formula	case	method	remark	result
(101)-oriented alpha-cristobalite SiO2 with 4.9 Q3 Si-OH surface sites per nm²	band of the O-H stretch of OH bonded to Si (one mode per cell) at the reacting site after the step Zr-O-H* + HfCl4 → Zr-O-HfCl3* + HCl (earlier: ZrCl4 binds at O-H and loses Cl as HCl, then H2O replaces the grafted group's Cl with OH, releasing HCl (three times)), 1.6 nm² per periodic cell	DFT (PBEsol)	not checked against measurements; the product may have lower forms	absolute IR intensity A per cell (E-field perpendicular to the surface) 0.9 km/mol
O vacancy plus F close to the interface between SiO2 and a polar face of GaN	SiO2/GaN interface #1 (Ga-polar, (0001)), 1.2 Å on the amorphous SiO2 side	HISS	one site in one model; includes a wider rearrangement of the stack; the same calculation in HSE06 missed its lab check	trap energy E_T − E_V for the +1/-1 transition, with respect to the GaN valence band 3.53 eV
cobalt interstitial in amorphous Al3O3N	0 charge state, average over supercells	r2SCAN meta-GGA	not checked against measurements; a learned potential made the glass; a lower path may be missing; charge or spin leaves the guest in some cells; an electronic state is unsure	effective migration barrier over 10 Å, measured from the lowest site 1.96 eV
surface dissociation step SiH2Cl* + * → SiHCl* + H* on Si/Ti-terminated Ti5Si3(0001)	-	rev-vdW-DF2	this method missed its lab check; the program warned about an electronic state	forward activation barrier from the adsorbed reactant 0.37 eV